amorphous SiO₂ film surface with an areal OH density of 4.1/nm², reaction O-H* + Hf(OiPr)4 → O-Hf(OiPr)3* + iPrOH (Hf(OiPr)4 = tetraisopropoxohafnium) at a full inhibitor layer of bis(dimethylamino)dimethylsilane (bound by SiMe2(NMe2)2 + H* → SiC4H12N* + C2H7N; 2.1 per nm²), less one molecule per cell,, surface cell area 1.45 nm²; rev-vdW-DF2//r2SCAN+rVV10 (remark: not checked against measurements; one patch of a glass that a learned potential made; the reference layer relaxed to a lower form; the separated products may be too high; the slab has a lower form); E(separated products) − E(separated reactants) -0.69 eV
clean Si(100) surface with the p(2×2) buckled-dimer reconstruction, one impact of a neutral 5 eV F atom, target at 0 K, bombarded at normal incidence, line of incidence 1.79 Å from Si in the surface plane and 0.84 Å from Si 1.4 Å beneath it, depth zero at the highest host atom, negative on the vacuum side; r2SCAN molecular dynamics (remark: the total energy wasn't well conserved; one trajectory, not a mean); kinetic energy of the projectile at t = 1.2 fs 6.00 eV; kinetic energy of the projectile at t = 9.1 fs 6.56 eV; kinetic energy of the projectile at t = 16.6 fs 7.55 eV; kinetic energy of the projectile at t = 23.6 fs 8.41 eV; kinetic energy of the projectile at t = 30.6 fs 6.39 eV; kinetic energy of the projectile at t = 32.9 fs 5.50 eV
β-Si₃N₄(0001) covered with NH₂ (6.0 nm⁻²) and NH (6.0 nm⁻²), band of the Si-N stretch of NH2 bonded to Si (mixed with the motion of the slab's own bonds; one mode per cell) at the reacting site before the step N-H* + SiH2I2 → N-SiH2I* + HI, 1.5 nm² surface cell; r2SCAN+rVV10; mean bond distance of the stretching bonds 1.728 Å; k∥ (Cartesian, interatomic, along the bond) 20.2 eV/Å²; assigned motion's contribution to the vibrational band 65 %
gas-phase reaction GaMe2(NEt2) → GaMe2 + NEt2; a collision-limit estimate on CCSD(T)//PBE0-D3(BJ) (remark: not checked against measurements); log10 of an upper bound on the high-pressure rate constant in s⁻¹ at 200 °C -18.2; log10 of an upper bound on the high-pressure rate constant in s⁻¹ at 300 °C -11.6; log10 of an upper bound on the high-pressure rate constant in s⁻¹ at 400 °C -6.9